Calculated properties

Q: What does scalar-relativistic r2SCAN give for an isolated pair of neutral Fe and Co atoms (lowest electronic state found, spin-unrestricted)?
A: The Nα − Nβ at R = 0.25 Å is 3, the Nα − Nβ at R = 0.3 Å is 3, the Nα − Nβ at R = 0.35 Å is 3, the Nα − Nβ at R = 0.4 Å is 3, the Nα − Nβ at R = 0.45 Å is 1 and the Nα − Nβ at R = 0.5 Å is 3.

Task: estimate the scalar-relativistic Hartree-Fock result for the Zn–Au pair (neutral atoms, isolated) (lowest-energy spin-unrestricted solution found) (remark: unlike r2SCAN's).
Answer: Nα − Nβ at R = 0.9 Å 3 and Nα − Nβ at R = 1 Å 3

Q: What does scalar-relativistic CCSD(T) give for the Ca–Mn pair (neutral atoms, isolated) (lowest-energy spin-unrestricted solution found) (remark: unlike r2SCAN's)?
A: The Nα − Nβ at R = 1.4 Å is 3.

Q: What does scalar-relativistic r2SCAN give for the N–Ca pair (neutral atoms, isolated) (lowest-energy spin-unrestricted solution found)?
A: The Nα − Nβ at R = 1.5 Å is 1, the Nα − Nβ at R = 1.6 Å is 1 and the Nα − Nβ at R = 1.8 Å is 1.

Task: estimate the scalar-relativistic r2SCAN result for an isolated pair of neutral Na and Mg atoms (lowest electronic state found, spin-unrestricted).
Answer: Nα − Nβ at R = 0.35 Å 1, Nα − Nβ at R = 0.4 Å 1, Nα − Nβ at R = 0.45 Å 1, Nα − Nβ at R = 0.5 Å 1, Nα − Nβ at R = 0.6 Å 3 and Nα − Nβ at R = 0.7 Å 1

Q: What does scalar-relativistic r2SCAN give for an isolated pair of neutral As and Au atoms (lowest electronic state found, spin-unrestricted)?
A: The Nα − Nβ at R = 0.8 Å is 0.00, the Nα − Nβ at R = 0.9 Å is 0.00, the Nα − Nβ at R = 1 Å is 2, the Nα − Nβ at R = 1.1 Å is 2, the Nα − Nβ at R = 1.2 Å is 2 and the Nα − Nβ at R = 1.3 Å is 2.

Q: What does scalar-relativistic r2SCAN give for the Li–Ba pair (neutral atoms, isolated) (lowest-energy spin-unrestricted solution found)?
A: The Nα − Nβ at R = 2.4 Å is 3.

Q: What does scalar-relativistic r2SCAN give for an isolated pair of neutral B and In atoms (lowest electronic state found, spin-unrestricted)?
A: The Nα − Nβ at R = 0.9 Å is 2, the Nα − Nβ at R = 1 Å is 2, the Nα − Nβ at R = 1.1 Å is 2, the Nα − Nβ at R = 1.2 Å is 2, the Nα − Nβ at R = 1.3 Å is 2 and the Nα − Nβ at R = 1.4 Å is 2.

Task: estimate the scalar-relativistic LDA result for an isolated pair of neutral Ar and As atoms (lowest electronic state found, spin-unrestricted) (remark: unlike r2SCAN's).
Answer: Nα − Nβ at R = 0.8 Å 1

Q: What does scalar-relativistic r2SCAN give for an isolated pair of neutral Al atoms (lowest electronic state found, spin-unrestricted)?
A: The Nα − Nβ at R = 1.8 Å is 2, the Nα − Nβ at R = 2 Å is 2 and the Nα − Nβ at R = 2.2 Å is 2.

Task: estimate the scalar-relativistic LDA result for the Rb–I pair (neutral atoms, isolated) (lowest-energy spin-unrestricted solution found) (remark: unlike r2SCAN's).
Answer: Nα − Nβ at R = 0.5 Å 4 and Nα − Nβ at R = 1.4 Å 0.00

Q: What does scalar-relativistic r2SCAN give for the Si–La pair (neutral atoms, isolated) (lowest-energy spin-unrestricted solution found) (remark: spin-contaminated, so the true ground state's may differ)?
A: The Nα − Nβ at R = 0.25 Å is 3 and the Nα − Nβ at R = 0.3 Å is 3.